tantalum monocarbide in Fm-3m, Li impurity, element-rich limits at μ_i = μ_i(pure element) or where a vacancy formation energy reaches zero, other compounds neglected | PBEsol on r2SCAN geometries (remark: the same calculation in r2SCAN missed its lab check; may not be converged with the cell's size; this route is in doubt) | equilibrium activation energy of diffusion by Ta vacancies, from its most stable site (Ta-rich): 8.33 eV | equilibrium activation energy of diffusion by Ta vacancies, from its most stable site (C-rich): 7.91 eV
ditantalum carbide in P-3m1, Al impurity, element-rich limits at μ_i = μ_i(pure element) or where a vacancy formation energy reaches zero, other compounds neglected | DFT-r2SCAN (remark: this method missed its lab check) | equilibrium activation energy of diffusion by Ta vacancies, from its most stable site (Ta-rich): 8.36 eV | equilibrium activation energy of diffusion by Ta vacancies, from its most stable site (C-rich): 7.26 eV
tantalum heminitride in P-31m, Mo impurity, element-rich limits at μ_i = μ_i(pure element) or where a vacancy formation energy reaches zero, other compounds neglected | optB86b-vdW on r2SCAN geometries (remark: the same calculation in r2SCAN missed its lab check) | equilibrium activation energy of diffusion by Ta vacancies, from its most stable site (Ta-rich): 5.99 eV | equilibrium activation energy of diffusion by Ta vacancies, from its most stable site (N-rich): 4.44 eV
TaN in P-6m2, dissolved Cu, rich limits set by the pure elements or spontaneous vacancies, ignoring other compounds | RPBE on r2SCAN geometries (remark: the same calculation in r2SCAN missed its lab check) | equilibrium activation energy of diffusion by Ta vacancies, from its most stable site (Ta-rich): 5.27 eV | equilibrium activation energy of diffusion by Ta vacancies, from its most stable site (N-rich): 3.39 eV
tantalum disilicide in P6222, Co impurity, element-rich limits at μ_i = μ_i(pure element) or where a vacancy formation energy reaches zero, other compounds neglected | DFT-r2SCAN (remark: this method missed its lab check; this route is in doubt) | equilibrium activation energy of diffusion by Ta vacancies, from its most stable site (Ta-rich): 10.62 eV | equilibrium activation energy of diffusion by Ta vacancies, from its most stable site (Si-rich): 7.21 eV
Ta4N3 in I4/mmm, Cu impurity, ordered compound, chemical-potential bounds set by the pure elements or by vacancy formation energy reaching zero, other compounds ignored | optB86b-vdW on r2SCAN geometries (remark: the same calculation in r2SCAN missed its lab check) | equilibrium activation energy of diffusion by Ta vacancies, from its most stable site (Ta-rich): 4.59 eV | equilibrium activation energy of diffusion by Ta vacancies, from its most stable site (N-rich): 3.80 eV